[r²SCAN] amorphous-phase Ga₂O₃, Ga atom (bonded to 4 O; 3.34 Å from the defect) at interstitial H (charge -1; as a hydroxyl; nearest metals Ga at 2.4 Å, Ga at 2.5 Å, Ga at 2.7 Å, Ga at 3.3 Å and Ga at 3.3 Å) (remark: not checked against measurements; a learned potential made the glass; metals trap two of the electrons; includes a lasting rearrangement of the glass; without the cell's charged background, about 0.2 eV higher per unit of positive charge; with the core hole its sign may differ): initial-state Ga 1s core-level binding energy shift relative to the Ga average in the defect-free film = -0.03 eV, initial-state Ga 1s core-level binding energy shift relative to the same atom in the defect-free structure = 0.01 eV
[RPBE on r²SCAN geometries] AlSc in Pm-3m, #221, Hf-on-Al substitution (remark: not checked against measurements): defect formation energy of dissolved Hf, chemical potentials fixed by bulk Hf and bulk Al = 0.76 eV
[r²SCAN] wurtzite AlN in P63mc, Si on Al's site next to a vacancy of N, net spin 1 μB at charge -1 and 0 μB at charge -2, in a metastable form at charge -1 (remark: one charge is never the lowest (negative U); this method missed its lab check): ε(−/2−) − E_v = 4.03 eV, E_c − ε(−/2−) = 0.88 eV
[r²SCAN] alpha-quartz O₂Si in P3₂21, #154, Ag-on-Si substitution, spin state with total moment 1 μB for defect charge -2 and 0 μB for defect charge -3, metastable form of the defect at charge -2 (remark: an unsure charge correction; such values missed their lab check): Franck–Condon relaxation energy in charge state -2 after a vertical transition from charge state -3 = 1.45 eV, Franck–Condon relaxation energy in charge state -3 after a vertical transition from charge state -2 = 1.21 eV
[transition-state theory with Eckart tunneling on PBE0-D3(BJ)//ωB97X-D3(BJ)] gas-phase ligand-exchange reaction SnH₂(CH₃)₂ + AlH₃ → SnH₃(CH₃) + AlH₂(CH₃) (remark: not checked against measurements): log₁₀ of the rate coefficient in cm³ molecule⁻¹ s⁻¹ at 100 °C in the high-pressure limit = -17.2, log₁₀ of the rate coefficient in cm³ molecule⁻¹ s⁻¹ at 200 °C in the high-pressure limit = -16.5, log₁₀ of the rate coefficient in cm³ molecule⁻¹ s⁻¹ at 300 °C in the high-pressure limit = -16.0, log₁₀ of the rate coefficient in cm³ molecule⁻¹ s⁻¹ at 400 °C in the high-pressure limit = -15.6
[RPBE//r²SCAN+rVV10] Re(0001) clean surface, reaction H2O → OH* + H* (dissociative adsorption), in-plane supercell area 1.05 nm² (remark: r2SCAN+rVV10 missed its lab check on barriers): E_a (relative to the adsorbed state) = 0.79 eV, transition state energy with respect to the isolated reactants = 0.62 eV, ΔE‡_rev = 1.35 eV
[r²SCAN] MoP in P-6m2, #187, migration of the Ag interstitial: QTAIM (Bader) net atomic charge of Ag at the saddle point = -0.23 e, Ag magnetic moment at the saddle point = 0 μ_B, relaxation volume ΔV_rel at the transition state = 20.7 Å³, d_min(Ag-P) at the TS = 2.28 Å, d_min(Ag-Mo) at the TS = 2.48 Å
[HSE06] monoclinic HfO2 in P21/c, W on Hf's site next to a vacancy of O, charge -2, spin 1, on the O site with 3 Hf at a mean 2.08 Å, about C1 symmetry, nucleus: Hf with 6 O at 2.06 to 2.38 Å and 1 W at 2.75 Å, 2.75 Å from the atom with the most spin (remark: hardly checked against measurements for such a metal; the ground state is unsure; the isotropic part lacks core polarization): hafnium-177 hyperfine interaction tensor eigenvalue closest to zero = -22.1 MHz, intermediate-magnitude principal value of the ¹⁷⁷Hf hyperfine tensor = -23.5 MHz, largest-magnitude principal value of the ¹⁷⁷Hf hyperfine tensor = -25.2 MHz